1. trigonal HfTa2C3 in P-3m1: DFT-PBEsol mass per unit volume 14.09 g/cm3, ⟨dNN⟩ 2.237 angstrom, a-axis lattice constant 3.175 angstrom, unit-cell parameter c 7.779 angstrom, mean bond length between the Hf site and its 6 nearest neighbours 2.282 angstrom
2. Sr in Fm-3m: DFT-PBEsol mass per unit volume 2.802 g/cm3, ⟨dNN⟩ 4.188 angstrom, a-axis lattice constant 5.922 angstrom, mean bond length between the Sr site and its 12 nearest neighbours 4.188 angstrom [observed: density = 2600 kg/m³, or 2.6 g/cm³ (α, fcc, 293 K), a = 6.087 Å (cubic)]
3. zinc-blende GaSb in F-43m: DFT-PBEsol mass per unit volume 5.563 g/cm3, ⟨dNN⟩ 2.648 angstrom, a-axis lattice constant 6.115 angstrom, mean bond length between the Sb site and its 4 nearest neighbours 2.648 angstrom [observed: density = 5.619 g/cm³ (single crystal, 293 K), a = 6.096 Å (300 K)]
4. half-Heusler MgCuBi in F-43m: DFT-PBEsol mass per unit volume 7.749 g/cm3, ⟨dNN⟩ 2.744 angstrom, a-axis lattice constant 6.337 angstrom, mean bond length between the Cu site and its 8 nearest neighbours 2.744 angstrom [observed: a = 6.26 Å]
5. B2 MgPd, -1% equibiaxial strain in (001): DFT (r2SCAN) mass per unit volume 6.850 g/cm3, ⟨dNN⟩ 2.741 angstrom, shortest center-to-vertex distance in the Pd coordination polyhedron 2.741 angstrom, maximum first-shell bond length around palladium 2.741 angstrom, relative change in the (001) interplanar spacing 2.758 %
6. rock-salt ScSb in Fm-3m: DFT-PBEsol mass per unit volume 5.649 g/cm3, ⟨dNN⟩ 2.904 angstrom, a-axis lattice constant 5.809 angstrom, mean bond length between the Sb site and its 6 nearest neighbours 2.904 angstrom [observed: a = 5.859 Å (NaCl type)]
7. trigonal Hf2TiCN2 in P-3m1: DFT-PBEsol mass per unit volume 11.18 g/cm3, ⟨dNN⟩ 2.211 angstrom, a-axis lattice constant 3.157 angstrom, unit-cell parameter c 7.659 angstrom, mean bond length between the Ti site and its 6 nearest neighbours 2.170 angstrom
8. diamond (C), ε_[001] = -0.8%, uniaxial: DFT-PBEsol mass per unit volume 3.568 g/cm3, ⟨dNN⟩ 1.537 angstrom, shortest center-to-vertex distance in the C coordination polyhedron 1.537 angstrom, maximum first-shell bond length around carbon 1.537 angstrom, mean lateral strain ε_lat 0.097 % [observed: unstrained C (diamond, Fd-3m): density = 3.5 g/cm³ (300 K)]